[MACE-MPA-0 (machine-learned potential)] Ti2FeRh2CuAl2 (P-4m2), neutral Fe antisite on the Cu site (Fe_Cu), 32-atom cell, chemical potentials of the pure elements: defect formation energy = -0.22 eV
[r²SCAN] WAl (Fd-3m), (001) facet, thickness t = 10.9 Å: calculated band-gap energy = 0.00 eV
[PBEsol] orthorhombic LaTaO4, (110) facet, thickness t = 7.6 Å: calculated lowest direct band-gap energy E_dir = 3.924 eV
[HSE06] YAlCO (P6_3mc), (11-20) facet, thickness t = 5.1 Å: calculated lowest direct band-gap energy E_dir = 1.374 eV
[r²SCAN] Hf2TiNbN4 (I-4m2), (100) facet, thickness t = 8.8 Å: surface energy = 1.55 J/m²
[r²SCAN] Sr5Nb2V2O15 (P3m1) (remark: doubtful): hole effective mass (harmonic mean over directions) = 1.591 m0
[r²SCAN] Ba4Au3Al (Pmm2), neutral Al-on-Au antisite (site 1 of 3), 32-atom cell, from the pure elements: defect formation energy = 1.31 eV
[PBEsol] Mn2Fe4Ni (Imm2) (remark: doubtful: it relaxed to a cell whose proportions differ from the given one's by over 8%): net magnetic moment μ = 0.51 Bohr magnetons per atom
[PBEsol] CoAgRu (P2/m): cell volume per atom = 13.6 A^3/atom
[r2SCAN+rVV10] MnCoTe2 (P-4m2) (remark: doubtful: it includes the strain energy of another functional's geometry): formation energy per atom = -0.15 eV per atom
[r²SCAN] elpasolite-type Cs2NaAlF6, (110) facet, thickness t = 12.1 Å: ionization energy = 7.40 eV
[HSE06] Ti3Fe2Pd (P4/mmm), (110) facet, thickness t = 10.1 Å: electronic DOS in a window of about ±0.2 eV centered on the Fermi energy = 0.435 states/eV per atom
[PBEsol] MgAg3Ga3, (10-11) surface slab, ≈13-Å-thick layer with the outermost Ag substituted by Cu, indices in the ordered crystal's lattice basis: mean NN distance = 2.561 Å, thickness between the outermost atoms = 9.602 Å, nearest-neighbor distance between a substituted site and the rest of the film = 2.417 Å
[r2SCAN+rVV10] AuGa2Se4 (P-42m), neutral Ga interstitial, 28-atom cell: electronic DOS in a window of about ±0.4 eV centered on the Fermi energy = 0.228 states/eV per atom
[rMS-RPBEl] Ba2Pt3PdZn4 (P-4m2), neutral Zn vacancy (site 1 of 3), 30-atom cell, from the pure elements (remark: doubtful: it includes the strain energy of another functional's geometry): defect formation energy = 1.35 eV
[HSE06] Sr2RuCuO6 (I4/m), (100) facet, thickness t = 5.2 Å: EA = 4.52 eV
[HSE06] Ti4Cu3Ag3 (Amm2) (remark: not the ground state): electronic DOS in a window of about ±0.4 eV centered on the Fermi energy = 0.455 states/eV per atom, spin polarization near EF = -1.55 %, largest local spin magnetic moment μ_spin = 0.893 μB
[MS1] NbSnS2Se2 (P-3m1), neutral Se vacancy defect (v_Se), 24-atom cell, chemical potentials of the pure elements (remark: doubtful: it includes the strain energy of another functional's geometry): defect formation energy = 1.58 eV
[HSE06] TaNb4Mn5 (P4/mmm), (101) surface, 11.9 Å film (remark: doubtful: it includes the strain energy of another functional's geometry): surface energy = 3.65 J/m²
[LDA] RhNiCuZn (F-43m): electronic DOS in a window of about ±0.2 eV centered on the Fermi energy = 1.369 states/eV per atom, avg. Fermi velocity vF = 2.063 10⁵ m/s
[PBEsol] TiAg2 (P6/mmm): electronic DOS in a window of about ±0.2 eV centered on the Fermi energy = 0.816 states/eV per atom, avg. Fermi velocity vF = 3.920 10⁵ m/s, Voigt–Reuss–Hill shear modulus = 43.08 GPa, isotropic Young's modulus in the Voigt–Reuss–Hill (VRH) scheme = 116.5 GPa, c11 = 216.8 GPa, c12 = 120.4 GPa
[HSE06] Mn2Fe3Pt2Ni3 (P4mm), (110) facet, thickness t = 3.7 Å (remark: not the ground state; doubtful: it includes the strain energy of another functional's geometry): surface energy = 1.81 J/m²
[MACE-MPA-0 (machine-learned potential)] ZrInSn2 (P4/mmm): cell volume per atom = 23.9 A^3/atom
[optB88-vdW] ordered Hf0.25Zr0.5Ti0.25Se2 (P3m1): calculated gap between the highest occupied and lowest unoccupied levels = 0.087 eV
[HSE06] ordered AlP0.6As0.2Sb0.2 (R3m): calculated lowest direct band-gap energy E_dir = 1.433 eV
[MS-PBEl] TaCoNi2 (I-4m2), (100) facet, thickness t = 5.4 Å (remark: doubtful: it includes the strain energy of another functional's geometry): surface energy = 3.04 J/m²
[PBEsol] La4RuCu3 (Pmm2): θD^el = 164.7 K
[r²SCAN] CaAg2In (Fm-3m), (110) facet, thickness t = 7.3 Å: mean NN distance = 2.955 Å, distance between the top and bottom atomic planes of the slab = 5.344 Å, separation of the closest pair of atoms = 2.925 Å
[r2SCAN+SOC] LaGa3Al (I4mm), (100) facet, thickness t = 4.5 Å (remark: doubtful: it includes the strain energy of another functional's geometry): surface energy = 0.84 J/m²
[r²SCAN] K2AuI2Br3 (P1): formation energy per atom = -1.15 eV per atom
[HSEsol] LaIrSbO6 (P312), (11-20) facet, thickness t = 5.3 Å: calculated band-gap energy = 1.96 eV
[HSE06+D3(BJ)] TiPt2S5Se (P3m1) (remark: doubtful: it includes the strain energy of another functional's geometry): formation energy per atom = -0.80 eV per atom